Calculated properties

[harmonic transition-state theory on r2SCAN+rVV10//rev-vdW-DF2] elementary step HCOOH* + Cl* ⟶ HCOO* + HCl* on Cl-precovered Ir(111) at 7.8 Cl per nm², A = 1.03 nm² (remark: the same calculation in rev-vdW-DF2 missed its lab check on clean surfaces' barriers; the search may have missed a lower arrangement of the layer): log10 of the forward rate constant in s⁻¹ (200 °C, per site at unit coverages) = 5.4, log10 of the forward rate constant in s⁻¹ (300 °C, per site at unit coverages) = 6.1, log10 of the forward rate constant in s⁻¹ (400 °C, per site at unit coverages) = 6.6, log10 of the backward rate constant in s⁻¹ (300 °C, per site at unit coverages) = 7.3
[HSE06-D3(BJ)//r2SCAN+rVV10] β-Si3N4(0001) with 6.0 NH2 and 6.0 NH per nm², etch step (*N)SiF3 + PF3(g) → *N(PF2) + SiF4(g) (PF3 breaking the last Si-N back bond; once the site has reacted with 2 HF), 1.50 nm² cell (remark: not checked against measurements): adsorption energy before reaction (negative if bound) = -0.33 eV, reaction energy (from the separated reactants to the separated products) = 0.06 eV, reaction energy (from the separated reactants to the separated products, at the best site found) = -0.14 eV, reaction energy (from the separated reactants to the adsorbed products, before desorption) = -0.20 eV
[B3LYP-D4/C-PCM] third transition state for neutral hydrolysis of the Si-O bond of Si(OH)₂F-OSiH₃, a cluster model of SiO₂, in pure water, 1 further explicit water, in pure water, associative path; at this point: Si-O breaks: Si-O distance (bond to the leaving group) = 2.142 Å, magnitude of the imaginary frequency = 52 cm-1
[rev-vdW-DF2] the reaction CoH(PF3)4* → Co(PF3)4* + H* on Co(0001) (remark: it probably has a faster way to split): Co-H distance in the transition state (breaking bond) = 1.84 Å, magnitude of the transition state's imaginary frequency (rigid slab) = 571 cm-1, net Bader charge on the adsorbate in the transition state = -0.46 e, zero-point correction to the forward barrier = -0.15 eV